DFT results

With r²SCAN+rVV10, we obtain for MgSiAs2 in P3m1 a magnetic moment of 0.00 μB/atom. Calculations on triclinic Mn4O7 in P-1, triclinic with r²SCAN+U (remark: the magnetic order is undecided) yield a maximum local moment m_max of 3.27 μ_B, a saturation magnetization of 0.00 T and a FM stabilisation energy against the most favourable competing order of -14 meV per magnetic atom. Calculations on the (010) face of orthorhombic Na2CdTe2 in Ibam, orthorhombic with r²SCAN+rVV10 yield a surface energy γ of 0.28 J m-2. Calculations on the (001) surface of Mn2Ga3 in I4/mmm with r2SCAN yield a surface energy γ of 0.82 J m-2. With r²SCAN+rVV10, we obtain for monoclinic Cu2MgSiTe3S in Cm, monoclinic a mass per unit volume of 4.97 g/cc, an energy above the convex hull of competing phases of 88 meV atom⁻¹ and a cohesive energy per atom of 3.59 eV atom⁻¹. With r2SCAN, we obtain for orthorhombic CaYFe2Ge2Si2 in Amm2, orthorhombic a formation enthalpy of -0.48 eV atom⁻¹. Calculations on orthorhombic Li2BaGe in Pmmn, orthorhombic with r2SCAN yield a cell volume per atom of 25.1 Å3/atom. With r2SCAN, we obtain for triclinic LaYCrO6 in P-1, triclinic a computed minimum direct band gap of 2.11 eV. With r2SCAN, we obtain for Cr2ZnGe in F-43m a mass per unit volume of 6.97 g/cc, an energy above the convex hull of competing phases of 207 meV atom⁻¹, a cohesive energy per atom of 2.92 eV atom⁻¹ and a density of states at the Fermi energy of 0.37 per eV per atom. Calculations on orthorhombic Mn2PtAl in Pmmn, orthorhombic with r2SCAN yield a formation enthalpy of -0.65 eV atom⁻¹. Calculations on trigonal barium metaantimonate in P-31m, trigonal with the RPA on formation and cohesion (on r²SCAN's orbitals) yield a RPA formation energy of -2.09 eV atom⁻¹ and a RPA cohesive energy of 4.54 eV atom⁻¹. With r²SCAN+rVV10, we obtain for tetragonal TbInSb2 in P4/mmm, tetragonal a formation enthalpy of -0.63 eV atom⁻¹. Calculations on trigonal Tl3Mg2OsO9 in P-3c1, trigonal with HSE06 yield a cell volume per atom of 11.8 Å3/atom. Calculations on Fe2IrPd in R-3m with r2SCAN yield a formation enthalpy of -0.08 eV atom⁻¹. Calculations on rhombohedral Na9Fe4Mo5O24(PO4) in R3m, rhombohedral with r²SCAN+U yield a mass per unit volume of 3.77 g/cc and an energy above the convex hull of competing phases of 28 meV atom⁻¹. Calculations on CsTlFe2O4 in P1 with r²SCAN+rVV10 yield a mass per unit volume of 5.62 g/cc, an energy above the convex hull of competing phases of 57 meV atom⁻¹ and a cohesive energy per atom of 4.60 eV atom⁻¹.